First-principles data

Formula, Space group, Case, Functional, Remark, Result, measured
BaCaHfTiO6, F-43m, using the BaSrHfTiO6 cell parameters, RPBE, -, computed E_gap 2.4 eV, -
Mg5ZnO6, C2/m, under +4.5% shear between [001] and [010], PBEsol, -, m_e* 0.33 m_0, -
Hf2Cd, I4/mmm, -, PBE, -, volumetric mass density 11.83 g/cm3; mean NN distance 3.072 Å; a 3.096 Å; c-axis lattice parameter 13.75 Å; mean Cd-site bond distance (CN = 8) 3.161 Å, "a = 3.27, c = 11.88 Å (MoSi2 type)"
Mn2Ni4InGa, R-3m, -, PBEsol, -, a 4.116 Å; c-axis lattice parameter 20.36 Å; volumetric mass density 8.825 g/cm3; mean NN distance 2.448 Å, -
Bi2TiAlO6, Fm-3m, at 9 GPa, r2SCAN, -, volume per atom 11 Å3/atom, -
HfGeSi2Te8, P3m1, -, r2SCAN, -, enthalpy of formation 0.3 eV per atom, -
Fe3Co2Pd, P4/mmm, -, PET-OMat-S (machine-learned potential), -, B_0 173 GPa, -
ordered GaP0.5As0.5, P-4m2, -, PBE, doubtful, static dielectric constant 15, -
2H-WSSe, P6_3mc, "(0001) plane strained biaxially by +2%, remaining dimensions unchanged", GFN1-xTB (tight binding), -, m_e* 0.61 m_0, -
PbMg3Se2Te2, Cm, -, PW91, -, m_e* 0.26 m_0, -
GaZr, P-6m2, -, PBE, -, D(E) averaged from about 0.2 eV below to about 0.2 eV above E_F 1.218 states/eV per atom; mean carrier speed at the Fermi energy 3.285 10⁵ m/s, -
alpha-ditantalum carbide, P-3m1, -2.4% biaxial strain parallel to (0001), PBE, -, density of states at the Fermi level 0.241 states/eV per atom, -
Sr2ZrPbO6, P4/mmm, using the Ba2ZrPbO6 cell parameters, LDA, without LO-TO splitting, ω_max(Γ) 752 cm-1, -
CsKNO8Cl, I-4m2, -, SevenNet-0 (machine-learned potential), -, volume per atom 17 Å3/atom, -
gallium(III) phosphate (GaPO4), I-4, "[110] axis strained by +3.6%, remaining dimensions unchanged", r2SCAN, -, m_e* 0.56 m_0, -
CdSn3S2Se2, R-3m, -1% biaxial strain parallel to (0001), LDA, -, a 4.006 Å; c-axis lattice parameter 39.78 Å; volumetric mass density 6.222 g/cm3; mean NN distance 2.823 Å; shortest Sn nearest-neighbour distance 2.841 Å; first-shell Sn bond distance (max.) 2.919 Å, -
HfGeSi2O8, P1, -, MACE-MPA-0 (machine-learned potential), -, VRH shear modulus G 102.6 GPa; Hill-averaged Young's modulus 263.7 GPa; largest normal-mode wavenumber at the simulation cell's Brillouin-zone center 948.3 cm-1; configurational energy (C222 ordering taken as zero) -96.25 meV per atom; Poisson's ratio (Hill) 0.284; longitudinal acoustic velocity (polycrystalline average) 7.605 km s⁻¹, -
BaSrHf2O6, Pmm2, +3% biaxial strain in the (100) plane, r2SCAN, doubtful, direction-averaged hole mass m_h (harmonic mean) 1.518 m_0, -
YLuSi2O7, C2, -, TPSS, -, direction-averaged hole mass m_h (harmonic mean) 2.441 m_0, -
Mn3Zn, I4/mmm, -, PBEsol, -, net spin moment 0.5 μ_B/atom, -
ordered Zr0.5Ti0.5O2, I-4m2, -1% biaxial strain parallel to (001), PBE, -, ε_⊥ (normal to the (001) plane) 1.372 %, -
ordered Ba0.5Sr0.5O, R-3m, -3% biaxial strain parallel to (0001), PBE, -, mean high-frequency relative permittivity 4.131, -
HfTi2VS8, P2, -, PBE, -, mean S-site bond distance (CN = 3) 2.458 Å, -
MnFe6Co, P4/mmm, -, MEAM (force field), -, volume per atom 12 Å3/atom, -